Crystal, Space group, Method, Volume per atom [A^3/atom]
orthorhombic Ga3AsSb2, Cmc21, PBEsol, 26.5
monoclinic In3Al2GaP3As3, Cm, PET-OMAD-S (machine-learned potential), 24.1